DFT results

beta-silicon nitride, iron interstitial defect, most stable geometry for each charge state / DFT-HSE06 (remark: not checked against measurements) / (+1/0) CTL above the VBM 4.70 eV / dε(+1/0)/dP, referenced to the VBM -3 meV/GPa / pressure derivative of the (+1/0) level depth below the conduction-band minimum 17 meV/GPa